First-principles data

According to r²SCAN, an O atom (bonded to 3 In and 1 Ga; 3.40 Å from the defect) at an O vacancy holding one H (charge +1; as H on metal; the missing O was bonded to 1 In, 1 Ga and 2 Zn; nearest metals Zn at 1.6 Å, In at 2.2 Å, Zn at 2.6 Å, Ga at 3.1 Å and In at 3.4 Å) in a-InGaZnO4 (cooling rate 270 K/ps) (remark: not checked against measurements; a learned potential made the glass; includes a lasting rearrangement of the glass; without the cell's charged background, about 0.2 eV higher per unit of positive charge; with the core hole its sign may differ) has an O 1s BE shift (initial state only) vs. mean O BE of the defect-free film of 0.31 eV and an O 1s binding energy shift in the initial-state approximation, relative to the same atom without the defect of 0.10 eV.